germanium-I, Nb_{Ge}, under the most favourable growth conditions for the dopant, Δμ_Nb = -0.98 eV and Δμ_Ge = 0 eV relative to the elemental phases
functional: r2SCAN with HSE06 band edges
remark: an unsure finite-size correction; not checked against measurements
formation energy at the VBM for charge state +1: 3.87 eV
formation energy at the VBM for charge state 0: 4.06 eV
formation energy at the VBM for charge state -1: 4.56 eV
formation energy at the VBM for charge state -2: 5.21 eV
formation energy for EF in the middle of the band gap: 4.06 eV

2H-MoSe2 [P63/mmc], N on Se's site, in the growth that favours it most, with chemical potentials relative to the elements of -1.03 eV for N and -1.02 eV for Se
functional: r2SCAN+rVV10 with HSE06 band edges
remark: not checked against measurements
formation energy at the VBM for charge state 0: 1.75 eV
formation energy at the VBM for charge state -1: 2.02 eV
formation energy for EF in the middle of the band gap: 1.32 eV